DFT results

Formula, Theory, Bulk modulus [GPa], Eb(H2O) [kJ mol⁻¹]
TON-type SiO2 with 11 CF2 bridges, r2SCAN-D4, 47.8, 43.3